Simulation summary

crystal	case	functional	remark	result
bare alpha-Al2O3 (0001)	F atom (bonded to Al of the surface; one of 2 alike) of reacted SiF2 (split into Si (on O) and 2 × F (on Al)), adsorbed at an areal density of 0.73/nm²	r2SCAN on r2SCAN+rVV10 geometries	other products may be lower	Q_Bader of F (ground state) -0.86 e; F Bader charge (core-hole state, incl. hole charge) 0.00 e; extra electrons in the adsorbate's Bader volumes with the core hole relative to the ground state (overestimate of charge transfer) 0.14; initial-state F 1s CLS range over like atoms (max − min) 0.09 eV
fluorinated monoclinic HfO2(-111), with 18.3 F per nm²	surface F atom (bonded to Hf; 0.5 Å below the adsorbate-free surface's top heavy atom; one of 2 alike) beside intact adsorbed pyridine, coverage 0.76 per nm²	r2SCAN on r2SCAN+rVV10 geometries	the surface is metastable, as it has a lower form; a bond of the surface opens	Q_Bader of F (ground state) -0.68 e; F Bader charge (core-hole state, incl. hole charge) 0.04 e; initial-state F 1s CLS range over like atoms (max − min) 0.17 eV
a-SiO2 with OH coverage of 4.1 nm⁻²	F atom (bonded to O of the surface) of reacted F2 (split into F (on Si) and FHO (with OH from the slab, with no bond to the surface)), adsorbed at an areal density of 0.69/nm²	r2SCAN on r2SCAN+rVV10 geometries	one small patch, and a learned potential made the glass; the surface is metastable, as it has a lower form; other products may be lower; less sure, as electrons probably drifted into a level that the hole pulls down	F Bader charge (core-hole state, incl. hole charge) 0.19 e; extra electrons in the adsorbate's Bader volumes with the core hole relative to the ground state (overestimate of charge transfer) 0.61
Si3N4 (amorphous, 4.3 NH2 + 4.3 NH per nm²)	F atom (in C4F5; bonded to C; F-C 1.31 Å; one of 2 alike) of reacted hexafluorobutadiene (split into C4F5 (on N) and F (on Si)), adsorbed at an areal density of 0.86/nm²	r2SCAN on r2SCAN+rVV10 geometries	one small patch, and a learned potential made the glass; the surface is metastable, as it has a lower form; other products may be lower	Q_Bader of F (ground state) -0.66 e; F Bader charge (core-hole state, incl. hole charge) 0.06 e; extra electrons in the adsorbate's Bader volumes with the core hole relative to the ground state (overestimate of charge transfer) 0.14
Mo(110), with half a layer of O in threefold hollows (2×1)	F atom (bonded to 3 Mo of the surface) of reacted HF (split into F (on Mo) and H (on Mo)), coverage 0.89 per nm²	r2SCAN on r2SCAN+rVV10 geometries	other products may be lower	Q_Bader of F (ground state) -0.71 e; F Bader charge (core-hole state, incl. hole charge) -0.06 e; extra electrons in the adsorbate's Bader volumes with the core hole relative to the ground state (overestimate of charge transfer) 0.35